r²SCAN predicts that WV2N3 in P3 (+1% biaxial strain in the (0001) plane) has a lattice constant a of 5.038 Å, a lattice constant c of 5.432 Å, a density of 9.115 g/cm³, a mean distance to the nearest neighbour of 1.983 Å, a shortest distance from V to its first shell of neighbours of 1.920 Å and a longest distance from V to its first shell of neighbours of 2.080 Å.

PET-OMat-S (machine-learned potential) predicts that Sn4Pt3Ni5Zr4 in P-43m has a lowest optical phonon at the zone centre (negative if imaginary) of -54.44 cm⁻¹.

PET-OMat-S (machine-learned potential) gives TlFe7N2 in P4/mmm a bulk modulus of 144 GPa.

GGA-PBEsol predicts that Co5Nb3Ti2 in P4/mmm has a lowest optical phonon at the zone centre (negative if imaginary) of 60.72 cm⁻¹.

rVV10 predicts that ZrTaVMoS8 in Pmm2 has a density of states within about 0.4 eV of the Fermi level of 0.479 states/eV per atom, a spin polarisation near the Fermi level of 26.42 % and a largest spin moment on one atom of 0.861 μB.

MACE-MPA-0 (machine-learned potential) predicts that Ni2Au6Ta in C2/m has a formation energy of -0.01 eV per atom.

DFT-LDA predicts that Ni4Ir in I4/mmm (remark: without LO-TO splitting) has a highest zone-center phonon frequency of 294 cm⁻¹.

DFT-LDA gives Co4SiGe in Pmn21 (remark: doubtful: it includes the strain energy of another functional's geometry) a formation energy of -0.39 eV per atom.

HSE gives Mn6CAs2 in P-31m (at 10 GPa) a density of states within about 0.2 eV of the Fermi level of 0.344 states/eV per atom, a spin polarisation near the Fermi level of -23.40 % and a largest spin moment on one atom of 3.588 μB.

GGA-PBEsol predicts that Au2SnBi in Amm2 has a volume of 23.9 Å³ per atom.

PBEsol+U predicts that ErOF in Cmme has a net magnetic moment of 0.00 μB per atom.

r²SCAN gives Be3SeTe2 in Cc (remark: doubtful) a mean electron effective mass of 0.35 electron masses.

GGA-PBEsol predicts that Ni3CoTi4 in P-1 (P-1 order with 50% unlike pairs) has a longitudinal speed of sound in a polycrystal of 5.620 km/s, a transverse speed of sound in a polycrystal of 2.377 km/s and an elastic Debye temperature of 339.2 K.

r2SCAN0 predicts that Pt2Zr3S7Se3 in P3m1 has a calculated smallest direct gap of 2.314 eV.

MS-PBEl predicts that Al6Ag2NiMo in Amm2 (-1% uniaxial strain along [100]) has a density of states within about 0.2 eV of the Fermi level of 0.300 states/eV per atom.

GGA-PBEsol predicts that InScY2N4 in C2/m has a bulk modulus of 179 GPa.

DFT-LDA gives AlZn2La4 in R-3m a formation energy of -0.19 eV per atom.

rSCAN gives AlLaF6 in Fm-3m (+1% uniaxial strain along [110]) a volume of 17.6 Å³ per atom.

When unstrained ZnO (P63mc) is measured, the band gap is 3.37 eV (300 K). HSE predicts that rock salt zinc monoxide (-1% uniaxial strain along [111]) has a calculated smallest direct gap of 3.889 eV, an energy relative to the unstrained cell of 0.743 meV/atom and a uniaxial stress, positive in tension of -2.526 GPa.

r2SCAN+D3(BJ)-ATM predicts that Ir2Ti in Pnma has a density of states within about 0.4 eV of the Fermi level of 0.595 states/eV per atom and an energy relative to the Cmmm structure of 47.78 meV/atom.

RPA@r2SCAN predicts that V4Mo in R-3m has a formation energy of -0.07 eV per atom.

HSE gives In3Ag5 in C2/m (remark: doubtful: the cells may differ in a second way, such as a distortion that only some of them made, so their differences needn't come from the stated change) a volume of 19.8 Å³ per atom.

SevenNet-0 (machine-learned potential) gives Hf2CAs in P63/mmc a volume of 15.9 Å³ per atom.

MACE-MPA-0 (machine-learned potential) predicts that B2 InPd has a shear modulus (Hill average) of 23.68 GPa, a Young's modulus (Hill average) of 66.06 GPa, an elastic constant C11 of 116.9 GPa, an elastic constant C12 of 98.41 GPa, an elastic constant C44 of 43.61 GPa and a Poisson's ratio (Hill average) of 0.395.

MACE-MPA-0 (machine-learned potential) gives GaAl2Rh3Zr3 in Amm2 a shear modulus (Hill average) of 35.16 GPa, a Young's modulus (Hill average) of 97.33 GPa, a Poisson's ratio (Hill average) of 0.384, a longitudinal speed of sound in a polycrystal of 4.981 km/s, a transverse speed of sound in a polycrystal of 2.160 km/s and an elastic Debye temperature of 280.9 K.

TPSS predicts that C40 vanadium disilicide in P6222 (+2% uniaxial strain along [0001]) has a density of states within about 0.2 eV of the Fermi level of 0.610 states/eV per atom.

r²SCAN predicts that Li3NbO4 in I-43m has an onset of strong absorption (10 per μm) of 4.934 eV, a reflectance at 589 nm of 12.65 %, a refractive index at 589 nm of 2.104, an extinction coefficient at 589 nm of 0.000, a refractive index at 193 nm of 1.717 and an extinction coefficient at 193 nm of 1.257.

HSE predicts that In2Hf2C in R-3m has a formation energy of -0.62 eV per atom.

HSE predicts that MgNiSn2O6 in R3 (spins alternating (0001) planes) has a largest spin moment on one atom of 1.736 μB.

r2SCAN+D3(BJ) gives Sn3Zr2Se10 in C2/m (+0.8% uniaxial strain along [010]) a longest distance from Zr to its first shell of neighbours of 2.773 Å and a mean transverse strain of -0.197 %.

GGA-PBEsol gives MoCrTi2 in P4/mmm (on the lattice of V2CrMo) a net magnetic moment of 0.25 μB per atom.

GGA-PBEsol gives Ga4SbSe3 in I4/mmm an elastic constant C33 of 126.7 GPa, an elastic constant C44 of 26.71 GPa, a Poisson's ratio (Hill average) of 0.301, a longitudinal speed of sound in a polycrystal of 4.176 km/s, a transverse speed of sound in a polycrystal of 2.230 km/s and an elastic Debye temperature of 269.6 K.